First-principles data

Compound & Case & Theory & Remark & Result \\
\hline
gas-phase reaction Cu(OMe) → CuH + HCHO & - & r2SCAN-D4//PBE0-D3(BJ) & not checked against measurements & activation enthalpy at 298 K (one step) 102.4 kJ/mol \\
gas-phase reaction Mo(N(CH3)2)4 → MoH(N(CH3)2)3 + CH3NCH2 & - & ωB97M(2)//PBE0-D3(BJ) & the same calculation in ωB97M-V missed its lab check on main-group barriers; the saddle lies below the separated products; the products need a change of spin & activation enthalpy at 298 K (one step) 115.4 kJ/mol \\
SiHCl3 + (CH3)2NNH2 → SiCl3NHN(CH3)2 + H2 (gas-phase protonolysis) & - & r2SCAN-D4//ωB97X-D3(BJ) & the same calculation in ωB97M-V missed its lab check on activation energies & activation enthalpy at 298 K (from separated reactants, singlet path) 130.5 kJ/mol \\
gas-phase reaction ZnCl(OEt) → ZnHCl + MeCHO & - & r2SCAN-D4//PBE0-D3(BJ) & not checked against measurements & activation enthalpy at 298 K (one step) 129.9 kJ/mol \\
gas-phase reaction Mg(OMe)2 → MgH(OMe) + HCHO & - & r2SCAN-D4//PBE0-D3(BJ) & not checked against measurements; the saddle lies below the separated products & activation enthalpy at 298 K (one step) 161.0 kJ/mol \\
gas-phase reaction HfCpCl3 + Si(NH2)3 → HfCpCl2 + SiCl(NH2)3 & second reactant: a molecular model of a K centre, which is a threefold Si with an unpaired electron; surface modeled: silicon nitride & r2SCAN-D4//ωB97X-D3(BJ) & not checked against measurements; another of the model's groups binds in the highest saddle, which may lie too low; a far lower saddle may exist; strong spin-orbit coupling is left out & activation enthalpy at 298 K (from separated reactants, doublet path) 3.4 kJ/mol \\
the gas-phase abstraction RhCl3 + SiCl3 → RhCl2 + SiCl4 & - & ωB97M-V//ωB97X-D3(BJ) & this method missed its lab check on activation energies; a ground state's spin is unsure & activation enthalpy at 298 K (from separated reactants, doublet path) -36.0 kJ/mol \\
gas-phase reaction Ge(NEtMe)4 → GeH(NEtMe)3 + MeN=CHMe & - & ωB97M(2)//PBE0-D3(BJ) & not checked against measurements & activation enthalpy at 298 K (one step) 292.8 kJ/mol \\